Simulation summary

[r²SCAN+rVV10] TlBaNpS4 [I4mm]: atomic volume = 29.7 Å³ per atom
[r²SCAN+U] NaNiTc2O8 [C2/m, #12]: net spin moment = 0.08 μ_B/atom
[r²SCAN+rVV10 shifted to the HSE06 gap] InVSe2 [Cm, #8]: n at 589 nm along the indicatrix axis 11° from the crystallographic c axis = 3.66, RI at 589 nm (along b) = 3.90, index of refraction at 16° to the a-axis for a wavelength of 589 nm = 3.83
[DFT-r2SCAN] Ca2Ru2As2N [C2/m, #12]: volume-normalized absorption cross section of a small nanosphere in water (400–700 nm) = 16 μm²/μm³, volume-normalized absorption cross section of a small nanosphere in water (700–1350 nm) = 5.8 μm²/μm³
[DFT-r2SCAN] CaNiCu [Imma, #74]: ωp = 3.61 eV, vF,rms = 4.93 ×10⁵ m/s, ρ0λ product = 19.2 ×10⁻¹⁶ Ω m², minimum plasma frequency = 3.34 eV, plasma frequency along the direction where it is highest = 3.80 eV, product of resistivity and electron mean free path along the most favourable axis = 17.9 ×10⁻¹⁶ Ω m²
[DFT-r2SCAN] ScNi2 [Fd-3m]: interband imaginary permittivity ε″ at 0.5 eV = 99, interband imaginary permittivity ε″ at 0.75 eV = 74, interband imaginary permittivity ε″ at 1 eV = 36, interband imaginary permittivity ε″ at 1.25 eV = 37, interband imaginary permittivity ε″ at 1.5 eV = 50, interband imaginary permittivity ε″ at 2 eV = 18
[DFT-r2SCAN] TaRh2Zn [Fm-3m, #225]: mean Bader basin volume V_Bader of Ta = 12.8 Å3, mean Bader basin volume V_Bader of Rh = 17.2 Å3, mean Bader basin volume V_Bader of Zn = 11.2 Å3
[DFT-r2SCAN] DyMo6S8 [R-3, #148]: mean Bader basin volume V_Bader of Dy = 16.6 Å3, mean Bader basin volume V_Bader of Mo = 13.2 Å3, mean Bader basin volume V_Bader of S = 22.1 Å3
[r²SCAN+U] Mg30CoAlO32 [P4/mmm, #123]: mean Bader basin volume V_Bader of Mg = 4.4 Å3, mean Bader basin volume V_Bader of Co = 11.1 Å3, mean Bader basin volume V_Bader of Al = 3.3 Å3, mean Bader basin volume V_Bader of O = 13.9 Å3
[DFT-r2SCAN] Na3SeF [Pm-3m, #221]: electric field gradient (EFG) Vzz at sodium nuclei = -1.11 ×10²¹ V/m², (Vxx − Vyy)/Vzz at the Na site = 0.00, magnitude of CQ(Na) = 2.79 MHz, highest nuclear quadrupole resonance frequency of sodium = 1.39 MHz, electric field gradient (EFG) Vzz at selenium nuclei = 0.00 ×10²¹ V/m², electric field gradient (EFG) Vzz at fluorine nuclei = 0.00 ×10²¹ V/m²
[r²SCAN shifted to the HSE06 gap] Ag9GaS6 [P1, #1]: refractive index at 589 nm for light polarized at 19° to b = 2.99, index of refraction at 48° to the a-axis for a wavelength of 589 nm = 3.03, refractive index (589 nm, nearly ⊥ ab plane) = 3.12
[r²SCAN shifted to the HSE06 gap] BaAc2BeS5 [I4/mcm, #140]: ordinary-ray index of refraction at a wavelength of 589 nm = 2.49, RI at 589 nm (along c) = 2.45